1. low-density amorphous InGaZnO4 (5.24 g/cm³), H atom (of a hydroxyl; nearest O at 0.975 and 2.35 Å; its O has Zn at 1.97 Å (which has 4 O), In at 2.12 Å (4 O), In at 2.49 Å (6 O)) at interstitial H (charge +1; as a hydroxyl; nearest metals Zn at 2.4 Å, In at 2.6 Å, In at 2.9 Å, In at 3.1 Å and Ga at 3.2 Å): LAK on r2SCAN geometries (remark: such values missed their lab check, which had only other elements; a learned potential made the glass) ²H quadrupole coupling constant C_Q 0.272 MHz, ηQ 0.03
2. amorphous indium gallium zinc oxide with an atomic ratio of In:Ga:Zn = 2:1:2, H atom (neighbours Ga at 1.74 Å (which has 4 O), Ga at 1.76 Å (4 O); nearest O at 2.35 and 2.40 Å) at interstitial H (charge -1; as H on metal; nearest metals Ga at 1.7 Å, Ga at 1.8 Å, In at 2.7 Å, Zn at 3.0 Å and Ga at 3.3 Å): HSE06 on r2SCAN geometries (remark: such values missed their lab check, which had only other elements; a learned potential made the glass; usually not the lowest form at this charge) ²H quadrupole coupling constant C_Q -0.046 MHz, ηQ 0.87